Within ωB97X-D3(BJ), gaseous Cr(PF3)2⁺ (sextet, cation of: bis(trifluorophosphine)chromium) is found to have a Cr-P distance (center to ligand) of 2.520 Å and a P-Cr-P angle of 178 degrees.